## I2 adsorbed on the hydroxylated α-Al2O3 (0001) surface (15.3 bridging OH nm⁻²), molecular adsorption, coverage 0.73 nm⁻²
r2SCAN+rVV10 results
shortest bond from adsorbate I to surface O: 2.52 Å
shortest hydrogen bond (O-H···I, from the surface's H to the acceptor): 2.83 Å
largest change in I-I bond length on adsorption: 0.082 Å